Computed values

bare Cu(100), ordered monolayer of the thiol C10H5F17S (R-SH → RS* + ½ H2, R = 1H,1H,2H,2H-perfluorodecyl), 2.25 molecules per nm², 1 per cell / r2SCAN+rVV10 on rev-vdW-DF2 geometries (remark: this kind of calculation missed its lab check; without the metal adatoms that real thiolates bind; such changes were mostly too negative) / change in work function on coating: -0.92 eV
gaseous AlH2(CH3O) / ωB97X-D3(BJ) / dipole moment: 1.04 D
H-covered Si$_{0.75}$Ge$_{0.25}$(001) 2×1 surface, epitaxially strained by −1.0% to match Si, reaction H* + H* → H2(g) (recombinative desorption) at the two atoms of one dimer (Si-H and Ge-H), 2.36 nm² cell / r2SCAN+rVV10 (remark: one random arrangement of the alloy; other bonds change too; the surface rearranged as it relaxed) / zero-point correction to the activation barrier: -0.09 eV / zero-point correction to the reaction energy (to the separated products): -0.15 eV
strontium-doped HfO$_{2}$ in the polar Pca2_1 phase, Sr on 6.25% of cation sites with compensating V_O on 3.12% of O sites, stress-free, one quasi-random Hf30Sr2O62 cell, uniform polarization reversal with the polar and spacer layers swapping roles / r2SCAN+rVV10 (remark: this method missed its lab check; real films switch at far lower fields) / intrinsic coercive field from the path's steepest slope (forward): 8.2 MV/cm / intrinsic coercive field from the path's steepest slope (backward): 4.6 MV/cm
W(110) (clean surface), reaction Ru(C6H6)(chd) → C12H13Ru* + H* (by C-H scission; Ru(C6H6)(chd) = (benzene)(1,3-cyclohexadiene)ruthenium), 1.13 nm² cell, gas at 10 Pa / transition-state theory on rev-vdW-DF2//r2SCAN+rVV10 (remark: this method missed its lab check on sticking probabilities; crowded by its periodic images; the adsorbed molecule has a nearly broken bond) / Arrhenius activation energy of the reaction from the adsorbed state (250 °C): 0.99 eV / log10 of the rate constant of the reaction from the adsorbed state in s⁻¹ (250 °C): 3.5
the gas-phase dissociative ionization e⁻ + HfCl(NH2) → Hf(NH2)⁺ + Cl + 2 e⁻ / ωB97M-V//ωB97X-D3(BJ) (remark: not checked against measurements; the spin-orbit correction may lower a closed shell slightly too much; spin-contaminated) / thermochemical threshold energy at 0 K: 11.46 eV
Ru(0001): B2* → 2 B* / RPBE//rev-vdW-DF2 (remark: not checked against measurements) / reaction energy (each species adsorbed separately): 0.15 eV
zincblende Ge$_{0.5}$Si$_{0.5}$, W at an interstitial site, ordered model, neutral / PBEsol (remark: from a small supercell, whose images affect the defect strongly; the force constants are rough) / stretching force constant between W and Si (the 4 nearest Si): 6.2 eV/Å² / stretching force constant between W and Ge (the 6 nearest Ge): 2.9 eV/Å²
N on O's site in amorphous Ga-Zn oxide (Ga:Zn = 1:1), at an O site originally bonded to Ga at 1.80 Å, Ga at 1.83 Å, Zn at 1.95 Å, Fermi level at the conduction band minimum, against ½N2 and ½O2 / DD-PBE0 (remark: a learned potential made the glass; not checked against measurements, and a related check on crystals missed; one site in one model) / formation energy (charge +1): 6.60 eV / formation energy (charge -1): 3.34 eV
anatase TiO$_{2}$ co-doped with 1 Y and 1 V on Ti sites per 8 formula units, lowest arrangement found, stress-free, space group Cm / HSE06 on r2SCAN+rVV10 geometries (remark: not checked against measurements; functionals give different space groups) / computed band gap: 3.24 eV
non-crystalline Si$_{3}$N$_{4}$ with 4.3 surface NH$_{2}$ and 4.3 surface NH per square nanometer, reaction N-H* + HfI4 → N-HfI3* + HI, 1.16 nm² cell, gas at 10 Pa / transition-state theory on HSE06-D3(BJ)//r2SCAN+rVV10 (remark: not checked against measurements; its edge-sharing tetrahedra may be unusually reactive; one patch of a glass that a learned potential made; other bonds change too; the adsorbed by-product has given its proton to another atom; the slab has a lower form) / Arrhenius activation energy of desorption of the gaseous product (250 °C): 1.00 eV / log10 of the rate constant of desorption of the gaseous product in s⁻¹ (250 °C): 6.2
cyclo[CH2CH2CH2CH2CH2CH2] adsorbed on Mo/N-terminated β-Mo2N(001) / r2SCAN+rVV10//rev-vdW-DF2 (remark: the same calculation in rev-vdW-DF2 missed its lab check) / adsorption energy (negative if bound): -0.82 eV / formation energy (against CH4(g) and H2(g)): 3.52 eV
a-InGaZnO$_{4}$, Ga atom (bonded to 4 O; 3.98 Å from the defect) at an O vacancy holding one H (charge -1; as H on metal; the missing O was bonded to 2 In and 1 Ga; nearest metals Ga at 2.1 Å, Ga at 2.3 Å, In at 2.6 Å, In at 2.8 Å and In at 3.5 Å) / HSE06 on r2SCAN geometries (remark: such values missed their lab check; a learned potential made the glass; it may ionize in a larger cell; metals trap two of the electrons, and in HSE06 such forms are almost never as stable as charge +1) / quadrupole coupling C_Q of ⁷¹Ga: -12.1 MHz
third transition state in the aqueous cleavage of the Si-B bond of Si(OH)3-BH3⁻ (a cluster model of boron-doped silicon) by water, 3 further explicit waters, in pure water, direct path with no adduct; at this point: Si-O forms, Si-B breaks and 3 H transfers / B3LYP-D4/C-PCM / Si-B distance (bond to the leaving group): 2.736 Å / magnitude of the imaginary frequency: 131 cm-1 / Si-O distance (forming bond): 2.436 Å / angle between the forming bond and the bond to the leaving group: 166 degrees
disordered RuO2 layer on Ru(0001), with 3.8 OH per nm² (a model of ruthenium's native oxide), reaction Ru(EtCp)2 → C14H17Ru* + H* (by C-H scission, on the surface's metal atoms; Ru(EtCp)2 = bis(ethylcyclopentadienyl)ruthenium) at a full inhibitor layer of (dimethylamino)trimethylsilane (bound by SiMe3(NMe2) + H* → SiC3H9* + C2H7N; 2.5 per nm²), less one molecule per cell,, 1.57 nm² cell, gas at 10 Pa / transition-state theory on optB88-vdW//r2SCAN+rVV10 (remark: not checked against measurements; from a constrained structure, not a true saddle; its electronic state is in doubt; one patch of a glass that a learned potential made; other bonds change too; the product can fall back, so it assumes a further step that takes 1 s; with estimated vibrations) / log10 of the net rate per site in s⁻¹, ignoring competing reactions (150 °C): -11.4 / log10 of the net rate per site in s⁻¹, ignoring competing reactions (250 °C): -12.2 / log10 of the net rate per site in s⁻¹, ignoring competing reactions (350 °C): -12.7
O_i near the a-Al$_{2}$O$_{3}$/a-InGaZn$_{4}$O$_{7}$ interface, 7.0 Å into the amorphous InGaZn4O7 from interface 2, bonded to 1 In + 3 Zn at charge +2, bonded to 1 Ga + 2 In + 1 Zn at charge -2 / TASK (remark: one site in one model; the glass itself may hold the carrier; the defect moves or rebonds away from this site; not converged with the cell's size; the same calculation in HSE06 missed its lab check) / transition level above valence band of amorphous InGaZn4O7 (0/-2): 0.43 eV